DFT results

| crystal | space group | method | net magnetization [μB per atom] |
|---|---|---|---|
| Nb3TeCl7 | P-3m1 | r2SCAN+rVV10 | 0.00 |
| Sn2(BO3)Br | P321 | r2SCAN+rVV10 | 0.00 |
| α-TiNBr | Pmmn | r2SCAN+rVV10 | 0.00 |
| Ta2Co2NiGe | Cmcm | GGA-PBEsol | 0.00 |
| hollandite TiO2 | I4/m | r²SCAN | 0.00 |
| BaNiSn4 | Cmcm | r²SCAN | 0.00 |
| AgTaO3 | P-1 | r²SCAN | 0.00 |
| CsYZnSe3 | Cmcm | r2SCAN+rVV10 | 0.00 |